crystal & functional & remark & log10 of an upper bound on the high-pressure rate constant in s⁻¹ (200 °C) & log10 of an upper bound on the high-pressure rate constant in s⁻¹ (300 °C) & log10 of an upper bound on the high-pressure rate constant in s⁻¹ (400 °C) \\
\hline
gas-phase reaction MoCl5(SMe) → MoCl5 + SMe & a collision-limit estimate on ωB97M(2)//PBE0-D3(BJ) & not checked against measurements; the program warned about an electronic state & 8.4 & 10.1 & 11.2 \\